DFT results

| Compound | Space group | System | Functional | Remark | Result |
|---|---|---|---|---|---|
| Cu3Si | I4/mmm, tetragonal | - | r2SCAN | - | centroid of the Cu-projected phonon DOS 164 cm⁻¹; centroid of the Si-projected phonon DOS 254 cm⁻¹ |
| FeGa12Y4 | Im-3m, cubic | - | r2SCAN | - | Y RMS displacement per axis at 0 K 0.039 Å; Fe RMS displacement per axis at 0 K 0.043 Å; Ga RMS displacement per axis at 0 K 0.045 Å |
| Mg2Ta2VO8 | C2/c | - | r2SCAN+U | - | V/N 11 Å^3/atom |
| Er2OS2 | P2_1/c, monoclinic | - | r2SCAN | - | Er RMS displacement per axis at 298 K 0.074 Å; O RMS displacement per axis at 298 K 0.076 Å; S RMS displacement per axis at 298 K 0.083 Å |
| S3SiTl2 | P-1, triclinic | p-type transport | r2SCAN with spin–orbit coupling | - | Seebeck coefficient S at T = 900 K and doping concentration 1e+18 cm⁻³ 727 μV/K; Seebeck coefficient S at T = 900 K and doping concentration 1e+19 cm⁻³ 529 μV/K; Seebeck coefficient S at T = 900 K and doping concentration 1e+20 cm⁻³ 332 μV/K; Seebeck coefficient S at T = 900 K and doping concentration 1e+21 cm⁻³ 143 μV/K |
| MgO4Te | Cmmm, orthorhombic | - | r2SCAN | - | F_vib(50 K) 77 meV/atom; F_vib(100 K) 77 meV/atom; F_vib(200 K) 70 meV/atom; F_vib(298 K) 58 meV/atom; F_vib(600 K) -15 meV/atom; F_vib(1000 K) -165 meV/atom |
| As2MgZn2 | P-3m1, trigonal | - | HSE06 with spin–orbit coupling | - | intrinsic a-axis thermopower at 300 K -609 μV/K; intrinsic a-axis thermopower at 600 K -359 μV/K; intrinsic a-axis thermopower at 900 K -271 μV/K; thermopower S (undoped, c direction, 300 K) -729 μV/K; thermopower S (undoped, c direction, 600 K) -398 μV/K; thermopower S (undoped, c direction, 900 K) -284 μV/K |
| Ba2InPaO6 | Fm-3m | - | r2SCAN | has imaginary modes; without LO-TO splitting | top zone-centre optical mode 768 cm⁻¹ |